Simulation summary

PBE0-D3(BJ) run on the gas-phase reaction Pd(iPr-amd)2 → Pd(iPr-amd) + iPr-amd, iPr-amd: N,N'-diisopropylacetamidinato finished: Pd-L bond length in the reactant (L = leaving ligand, bound through N) = 2.040 Å, total Wiberg-Mayer bond order to the leaving ligand = 0.87, atoms-in-molecules (AIM) charge on the leaving ligand in the reactant = -0.37 e, electronic bond dissociation energy without fragment relaxation = 404 kJ mol⁻¹